[HSE06] Al₂Fe₂La₂C in C2/m, +1.6% (001) biaxial strain, out-of-plane dimension fixed: calculated band gap = 0.00 eV
[DD-r2SCANH] AlB2N3 in P63mc: calculated band gap = 6.01 eV